First-principles data

interstitial Li atom in a-SiOₓ (x = 1.75), Fermi level at mid-gap / HSE06 on r²SCAN geometries (remark: not checked against measurements; the glass is a bond-switching model) / ground-state charge state: 1 e
interstitial Mg in amorphous Si2N2O, Fermi level at mid-gap / HSE06 on r²SCAN geometries (remark: not checked against measurements; a learned potential made the glass; no lower charge was tried; the guest binds to a flaw of the glass in some cells) / ground-state charge state: 0.00 e
one additional Ca atom in an sp²-bonded amorphous BN network, Fermi level at mid-gap / DD-PBE0 on r²SCAN geometries (remark: not checked against measurements; the glass is a bond-switching model; no lower charge was tried; the guest binds to a flaw of the glass in some cells; this method may prefer other sites) / ground-state charge state: 0.00 e
interstitial Y in amorphous Si3N4, Fermi level at mid-gap / HSE06 on r²SCAN geometries (remark: not checked against measurements; a learned potential made the glass; the guest binds to a flaw of the glass in some cells) / ground-state charge state: 1 e